Simulation summary

Calculations on orthorhombic SnHfS4 (space group Imma) with rev-vdW-DF2 yield a calculated Eg (direct) of 0.327 eV.

Calculations on an ultrathin sheet of Si2Ge2H with GGA-PBE yield an electron affinity χ of 3.64 eV.

With GGA-PBEsol, we obtain for a neutral aluminum vacancy defect (site 1 of 2) in monoclinic Al2Ga3InN6 (space group Cm) (36-atom supercell) an average outward breathing displacement of the defect's nearest neighbours of 0.296 angstrom and a largest host-atom relaxation distance of 0.345 angstrom.

With HSEsol, we obtain for trigonal TiAsCl (space group P3m1) a calculated Eg (direct) of 1.576 eV.

With LDA, we obtain for rhombohedral PbTl(11-20) surface (space group R-3m) (film thickness 5.1 Å) a surface energy σ of 0.51 J/m².

With LDA, we obtain for 1T-HfS2 (space group P-3m1) a calculated Eg (direct) of 1.644 eV.

Calculations on monoclinic InScGe2O7 (space group C2) with r²SCAN yield a conduction-band effective mass of 0.39 m_e.

Calculations on trigonal ordered In0.375Ga0.625Te0.25Se0.25S0.5 (space group P3m1) with PET-OMAD-S+D3(BJ) (machine-learned potential) yield a C44 of 15.12 GPa and a highest zone-center phonon frequency of the computed cell of 311.7 cm⁻¹.

With revPBE, we obtain for aurostibite (gold diantimonide) a N(E) within ~0.4 eV of EF of 0.431 states/eV per atom.

Calculations on Ba4SiGe3O12 (space group P1) with GGA-PBEsol yield a Si–neighbour distance averaged over the 4 closest atoms of 1.646 angstrom.

With PBE0@PBE, we obtain for monoclinic ordered CsAl0.5Ga0.5S2 (space group C2) a calculated Eg of 5.05 eV.

Calculations on an ultrathin sheet of monoclinic ordered Hf0.5Zr0.5S2 (space group C2/m) (2-layer) with PBE+D3(BJ) yield an ionization potential of 6.35 eV.